Computed values

| formula | symmetry | functional | remark | formation energy [eV/atom] | experiment |
|---|---|---|---|---|---|
| CuGePTe | R3m | WC | - | 0.09 | - |
| BaRh2Sb2 | I4/mmm | DFT-LDA | doubtful: it includes the strain energy of another functional's geometry | -0.66 | - |
| Ga5PAsSb3 | R3m | N12 | doubtful: it includes the strain energy of another functional's geometry | -0.17 | - |
| Ca2CoPt3 | C2/m | HSE | - | -0.89 | - |
| TiWCAs | P-6m2 | SCAN | - | -0.49 | - |
| VNbRh6 | P4/mmm | optB86b-vdW | - | -0.44 | - |
| BeMg2Zn2Te5 | R3m | r2SCAN+SOC | doubtful: it includes the strain energy of another functional's geometry | -0.69 | - |
| CoAg7 | Fmmm | MACE-MPA-0 (machine-learned potential) | - | 0.18 | - |
| ZrTiC | Pmmn | HSE | doubtful: it includes the strain energy of another functional's geometry | -0.73 | - |
| TaHfW3 | I4mm | rMS-RPBEl | doubtful: it includes the strain energy of another functional's geometry | -0.01 | - |
| WZr2TiN2 | Amm2 | GGA-PBEsol | - | -1.13 | - |
| Mg2MnHgTe4 | P3m1 | SevenNet-0+D3(BJ) (machine-learned potential) | not the ground state | -0.44 | - |
| MgAgGaSe2S | P1 | PET-OMat-S (machine-learned potential) | - | -0.73 | - |
| Zr3Sn | P6_3/mmc | DFT-LDA | - | -0.44 | - |
| SrCa2NAs | P4/mmm | PET-OMAD-S+D3(BJ) (machine-learned potential) | - | -1.19 | - |
| PdPt2TeS5 | Cm | vdW-DF-cx | - | -0.40 | - |
| ZrVPb | I4/mmm | HSE | - | -0.09 | - |
| K2VBr3F | Immm | r²SCAN | not the ground state | -2.09 | - |
| LuGeBi | Cmcm | GGA-PBEsol | - | -0.50 | - |
| Ag2ZnIn | Cmmm | MACE-MPA-0 (machine-learned potential) | - | 0.01 | - |
| CsNaS | P-6m2 | MS-B86bl | - | -1.00 | - |
| V2O | P-3m1 | DFT-LDA | - | -1.44 | V2O (phase not stated): formation enthalpy -456 kJ/mol |
| GaAl3As2PSb | Cm | PET-OMat-S (machine-learned potential) | - | -0.36 | - |
| Zn4SSe2Te | P-4m2 | r2SCAN+D4 | - | -0.79 | - |